Computed values

1. IrNb$_3$Mo$_2$Te$_8$ (space group P1): r²SCAN+rVV10 energy relative to competing phases 55 meV per atom, density of states at the Fermi energy 0.26 per eV per atom
2. SrTh2SnBiSb (space group P3m1): r²SCAN+rVV10 net spin moment 0.00 μB per atom
3. HoAl3 (space group P63/mmc), (10-11) surface: r2SCAN meta-GGA surface energy γ 1.42 J/m²
4. Ba$_2$(SO$_4$)$_2$·H$_2$O (space group P2$_1$/m): r2SCAN meta-GGA density 3.91 g/cc, energy relative to competing phases 44 meV per atom, atomization energy per atom 4.78 eV atom⁻¹
5. V$_2$W$_8$Mo$_2$O$_{35}$ (space group P$\bar{1}$): r²SCAN+rVV10 incompressibility 112 GPa
6. SrAcMgAsO6 (space group P42/mmc), neutral O vacancy: r2SCAN meta-GGA M$_{tot}$(with vacancy) − M$_{tot}$(pristine) 0.00 μ_B
7. Sr(NO$_3$)$_2$ (space group P2$_1$/c), (001) face: r²SCAN+rVV10 IP 8.05 eV
8. RbLiCeO$_3$ (space group Cmcm): r2SCAN meta-GGA incompressibility 59 GPa